{"compound": "a-InGaZnO4 model prepared by cooling at 270 K/ps", "system": "O atom (bonded to 1 In, 2 Ga and 1 Zn; 3.40 Å from the defect) at interstitial H (charge +1; as a hydroxyl; nearest metals Ga at 2.4 Å, Zn at 2.5 Å, Zn at 2.6 Å, In at 2.9 Å and Zn at 2.9 Å)", "method": "HSE06 on r2SCAN geometries", "remark": "such values missed their lab check; a learned potential made the glass; includes a lasting rearrangement of the glass", "¹⁷O quadrupolar coupling constant C_Q [MHz]": -1.93}
{"compound": "amorphous In-Ga-Zn oxide (In:Ga:Zn = 2:2:1)", "system": "O atom (bonded to 2 In and 1 Ga; 3.05 Å from the defect) at interstitial H (charge -1; as a hydroxyl; nearest metals Ga at 2.3 Å, In at 2.4 Å, In at 2.4 Å, Zn at 2.5 Å and Ga at 2.5 Å)", "method": "r²SCAN", "remark": "such values missed their lab check; a learned potential made the glass; it may ionize in a larger cell; metals trap two of the electrons, and in HSE06 such forms are almost never as stable as charge +1", "¹⁷O quadrupolar coupling constant C_Q [MHz]": 3.44, "quadrupolar asymmetry parameter ηQ": 0.51}
{"compound": "a-InGaO (In:Ga = 3:1)", "system": "O atom (bonded to 2 In and 1 Ga at 1.84 to 2.15 Å) (the higher in coupling of 2 such), defect-free, quenched sample 3", "method": "HSE06 on r2SCAN geometries", "remark": "such values missed their lab check; a learned potential made the glass", "¹⁷O quadrupolar coupling constant C_Q [MHz]": 5.18}
{"compound": "non-crystalline In2O3", "system": "O atom (bonded to 4 In; 2.67 Å from the defect) at interstitial H (charge -1; as H on metal; nearest metals In at 1.8 Å, In at 1.9 Å, In at 2.8 Å, In at 2.9 Å and In at 3.5 Å)", "method": "LAK on r2SCAN geometries", "remark": "such values missed their lab check; a learned potential made the glass; usually not the lowest form at this charge", "¹⁷O quadrupolar coupling constant C_Q [MHz]": 2.30}
{"compound": "a-InZnO (In:Zn = 1:1)", "system": "O atom (bonded to 2 In and 2 Zn; to 3 In and 1 Zn without the defect; 2.25 Å from the defect) at an O vacancy holding two H (charge 0; as two H on metals; the missing O was bonded to 2 In and 1 Zn; nearest metals Zn at 1.9 Å, In at 2.0 Å, In at 2.1 Å, In at 3.1 Å and In at 3.4 Å)", "method": "r²SCAN", "remark": "such values missed their lab check; a learned potential made the glass; includes a lasting rearrangement of the glass", "¹⁷O quadrupolar coupling constant C_Q [MHz]": 2.78, "quadrupolar asymmetry parameter ηQ": 0.48}
{"compound": "amorphous 1:2:1 indium-gallium-zinc oxide", "system": "O atom (bonded to 2 Ga and 1 Zn at 1.83 to 2.28 Å), defect-free, quenched sample 2", "method": "r2SCAN with semicore states", "remark": "such values missed their lab check; a learned potential made the glass; the sign means little, as η is near 1", "¹⁷O quadrupolar coupling constant C_Q [MHz]": 4.11}
{"compound": "amorphous In-Ga-Zn oxide (In:Ga:Zn = 5:1:3)", "system": "O atom (bonded to 3 In and 1 Zn; to 3 In without the defect; 2.52 Å from the defect) at an O vacancy (charge +2; the missing O was bonded to 3 In and 1 Zn; nearest metals Zn at 2.1 Å, In at 2.5 Å, In at 2.8 Å, In at 2.9 Å and Zn at 3.2 Å)", "method": "LAK on r2SCAN geometries", "remark": "such values missed their lab check; a learned potential made the glass; includes a lasting rearrangement of the glass", "¹⁷O quadrupolar coupling constant C_Q [MHz]": 3.00}
{"compound": "amorphous 4:1:1 indium-gallium-zinc oxide", "system": "O atom (bonded to 4 In; 2.22 Å from the defect) at an O vacancy (charge 0; the missing O was bonded to 4 In; nearest metals In at 1.7 Å, In at 1.9 Å, In at 2.4 Å, In at 2.7 Å and In at 3.5 Å)", "method": "r²SCAN", "remark": "such values missed their lab check; a learned potential made the glass; the sign means little, as η is near 1", "¹⁷O quadrupolar coupling constant C_Q [MHz]": 1.74, "quadrupolar asymmetry parameter ηQ": 0.98}
{"compound": "amorphous 3:2:1 indium-gallium-zinc oxide", "system": "O atom (bonded to 1 In and 2 Ga at 1.86 to 2.17 Å), defect-free, quenched sample 1", "method": "HSE06 on r2SCAN geometries", "remark": "such values missed their lab check; a learned potential made the glass", "¹⁷O quadrupolar coupling constant C_Q [MHz]": 5.35}
{"compound": "amorphous In-Ga-Zn oxide (In:Ga:Zn = 1:1:2)", "system": "O atom (bonded to 1 Ga and 2 Zn; to 1 In, 1 Ga and 2 Zn without the defect; 3.27 Å from the defect) at an O vacancy (charge +2; the missing O was bonded to 1 In, 1 Ga and 2 Zn; nearest metals Zn at 2.4 Å, In at 2.4 Å, Zn at 2.6 Å, Ga at 2.8 Å and Ga at 3.6 Å)", "method": "LAK on r2SCAN geometries", "remark": "such values missed their lab check; a learned potential made the glass; includes a lasting rearrangement of the glass; the sign means little, as η is near 1", "¹⁷O quadrupolar coupling constant C_Q [MHz]": 4.21}
{"compound": "amorphous In-Ga-Zn oxide (In:Ga:Zn = 1:3:2)", "system": "O atom (bonded to 2 In, 1 Ga and 1 Zn; 2.57 Å from the defect) at interstitial H (charge -1; as H on metal; nearest metals In at 1.8 Å, Zn at 2.0 Å, In at 2.8 Å, Ga at 2.9 Å and Zn at 3.2 Å)", "method": "r²SCAN", "remark": "such values missed their lab check; a learned potential made the glass; usually not the lowest form at this charge", "¹⁷O quadrupolar coupling constant C_Q [MHz]": 3.82, "quadrupolar asymmetry parameter ηQ": 0.80}
{"compound": "amorphous 1:4:1 indium-gallium-zinc oxide", "system": "O atom (bonded to 1 In, 2 Ga and 1 Zn at 1.90 to 2.32 Å), defect-free, quenched sample 1", "method": "r2SCAN with semicore states", "remark": "such values missed their lab check; a learned potential made the glass", "¹⁷O quadrupolar coupling constant C_Q [MHz]": 4.06}
{"compound": "amorphous 3:1:1 indium-gallium-zinc oxide", "system": "O atom (bonded to 2 In and 2 Zn; 3.37 Å from the defect) at interstitial H (charge +1; as a hydroxyl; nearest metals In at 2.4 Å, In at 2.8 Å, Zn at 2.8 Å, In at 2.8 Å and In at 2.9 Å)", "method": "HSE06 on r2SCAN geometries", "remark": "such values missed their lab check; a learned potential made the glass", "¹⁷O quadrupolar coupling constant C_Q [MHz]": -3.48}
{"compound": "amorphous In-Ga-Zn oxide (In:Ga:Zn = 2:1:1)", "system": "O atom (bonded to 1 In and 2 Ga; 3.83 Å from the defect) at an O vacancy holding one H (charge +1; as H on metal; the missing O was bonded to 2 Ga and 1 Zn; nearest metals Ga at 1.9 Å, Zn at 1.9 Å, Ga at 2.4 Å, Ga at 2.4 Å and Ga at 3.4 Å)", "method": "r²SCAN", "remark": "such values missed their lab check; a learned potential made the glass; the sign means little, as η is near 1", "¹⁷O quadrupolar coupling constant C_Q [MHz]": -4.59, "quadrupolar asymmetry parameter ηQ": 1}
{"compound": "amorphous In-Ga-Zn oxide (In:Ga:Zn = 2:1:3)", "system": "O atom (bonded to 2 In and 2 Zn; 2.82 Å from the defect) at interstitial H (charge -1; as a hydroxyl; nearest metals Ga at 2.4 Å, Zn at 2.5 Å, Zn at 2.5 Å, In at 2.5 Å and Zn at 2.6 Å)", "method": "LAK on r2SCAN geometries", "remark": "such values missed their lab check; a learned potential made the glass; it may ionize in a larger cell; metals trap two of the electrons, and in HSE06 such forms are almost never as stable as charge +1; includes a lasting rearrangement of the glass", "¹⁷O quadrupolar coupling constant C_Q [MHz]": 2.64}
{"compound": "a-GaZnO (Ga:Zn = 1:1)", "system": "O atom (bonded to 2 Ga and 1 Zn; 3.81 Å from the defect) at interstitial H (charge +1; as a hydroxyl; nearest metals Ga at 2.4 Å, Ga at 2.4 Å, Ga at 2.9 Å, Ga at 3.1 Å and Ga at 3.7 Å)", "method": "HSE06 on r2SCAN geometries", "remark": "such values missed their lab check; a learned potential made the glass", "¹⁷O quadrupolar coupling constant C_Q [MHz]": 6.73}
{"compound": "amorphous 1:3:6 indium-gallium-zinc oxide", "system": "O atom (bonded to 2 In and 2 Zn; 3.00 Å from the defect) at an O vacancy (charge 0; the missing O was bonded to 4 Zn; nearest metals Zn at 1.6 Å, Zn at 1.7 Å, Zn at 1.8 Å, Zn at 1.9 Å and Zn at 2.7 Å)", "method": "LAK on r2SCAN geometries", "remark": "such values missed their lab check; a learned potential made the glass", "¹⁷O quadrupolar coupling constant C_Q [MHz]": 2.35}
{"compound": "non-crystalline Ga2O3", "system": "O atom (bonded to 4 Ga; to 3 Ga without the defect; 3.49 Å from the defect) at an O vacancy holding one H (charge -1; as H on metal; the missing O was bonded to 3 Ga; nearest metals Ga at 1.3 Å, Ga at 1.6 Å, Ga at 2.6 Å, Ga at 3.5 Å and Ga at 3.5 Å)", "method": "r²SCAN", "remark": "such values missed their lab check; a learned potential made the glass; metals trap two of the electrons, and in HSE06 such forms are almost never as stable as charge +1", "¹⁷O quadrupolar coupling constant C_Q [MHz]": 2.61, "quadrupolar asymmetry parameter ηQ": 0.64}
{"compound": "amorphous 5:1:6 indium-gallium-zinc oxide", "system": "O atom (bonded to 1 In and 3 Zn; 3.10 Å from the defect) at an O vacancy holding two H (charge +2; as one H on metal and a hydroxyl; the missing O was bonded to 2 In and 1 Ga; nearest metals Ga at 1.7 Å, In at 2.1 Å, Zn at 3.2 Å, In at 3.3 Å and Zn at 3.4 Å)", "method": "LAK on r2SCAN geometries", "remark": "such values missed their lab check; a learned potential made the glass", "¹⁷O quadrupolar coupling constant C_Q [MHz]": 3.58}
{"compound": "amorphous 3:1:2 indium-gallium-zinc oxide", "system": "O atom (bonded to 1 In, 1 Ga and 2 Zn; 2.61 Å from the defect) at interstitial H (charge -1; as a hydroxyl; nearest metals Zn at 2.5 Å, Ga at 2.6 Å, Zn at 2.6 Å, Zn at 2.6 Å and In at 2.7 Å)", "method": "r²SCAN", "remark": "such values missed their lab check; a learned potential made the glass; it may ionize in a larger cell; metals trap two of the electrons, and in HSE06 such forms are almost never as stable as charge +1; includes a lasting rearrangement of the glass", "¹⁷O quadrupolar coupling constant C_Q [MHz]": 2.71, "quadrupolar asymmetry parameter ηQ": 0.27}
{"compound": "a-GaZnO (Ga:Zn = 5:1)", "system": "O atom (bonded to 3 Ga at 1.86 to 1.93 Å) (the 2nd highest in coupling of 3 such), defect-free, quenched sample 1", "method": "LAK on r2SCAN geometries", "remark": "such values missed their lab check; a learned potential made the glass", "¹⁷O quadrupolar coupling constant C_Q [MHz]": 5.81}
{"compound": "amorphous In-Zn oxide (In:Zn = 1:3)", "system": "O atom (bonded to 4 Zn; 3.33 Å from the defect) at an O vacancy (charge 0; the missing O was bonded to 1 In and 3 Zn; nearest metals Zn at 1.4 Å, Zn at 1.8 Å, In at 2.0 Å, Zn at 2.5 Å and Zn at 3.1 Å)", "method": "r²SCAN", "remark": "such values missed their lab check; a learned potential made the glass; the structure isn't a minimum in HSE06", "¹⁷O quadrupolar coupling constant C_Q [MHz]": -2.29, "quadrupolar asymmetry parameter ηQ": 0.17}
{"compound": "a-InGaO (In:Ga = 1:1)", "system": "O atom (bonded to 3 In at 2.06 to 2.14 Å), defect-free, quenched sample 4", "method": "r2SCAN with semicore states", "remark": "such values missed their lab check; a learned potential made the glass", "¹⁷O quadrupolar coupling constant C_Q [MHz]": 4.05}
{"compound": "amorphous 2:1:2 indium-gallium-zinc oxide", "system": "O atom (bonded to 3 In and 1 Ga at 1.97 to 2.60 Å), defect-free, quenched sample 3", "method": "r²SCAN", "remark": "such values missed their lab check; a learned potential made the glass", "¹⁷O quadrupolar coupling constant C_Q [MHz]": 3.77, "quadrupolar asymmetry parameter ηQ": 0.66}